First-principles data

Calculations on the reaction Ir(EtCp)(cod)* + O* → Ir(cod)* + cyclo[C(CH2CH3)(O)CHCHCHCH]* on Ir(111) (cod: 1,5-cyclooctadiene) with rev-vdW-DF2 (remark: this method missed its lab check; DFT didn't follow the whole path) yield a reaction barrier referenced to the separately adsorbed reactants of 0.53 eV.
With rev-vdW-DF2, we obtain for the reaction cyclo[C(CH(CH3)2)CH(O)CHC(CH3)CHCH]* + O* → cyclo[C(CH(CH3)2)CH(O)CHC(CH2)CHCH]* + OH* on Ru(0001) (remark: this method missed its lab check) a reaction barrier referenced to the separately adsorbed reactants of 1.25 eV.